DFT results

K2InGaTe4 (space group C2); PET-MAD-S 1.6 (machine-learned potential) (remark: doubtful: the cells may differ in a second way, such as a distortion that only some of them made, so their differences needn't come from the stated change); total energy minus that of the I-4 configuration in which 100% of pairs are unlike -7.839 meV/atom
CdRb2GeSe4 (space group #5); HSE06; total energy minus that of the I-4 configuration in which 100% of pairs are unlike 45.78 meV/atom